With CCSD(T)//ωB97X-D3(BJ), we obtain for gaseous GaMe2(OH) (name: hydroxodimethylgallium) (remark: not checked against measurements) a vertical ionization energy of 10.09 eV and an adiabatic ionization energy of 9.22 eV.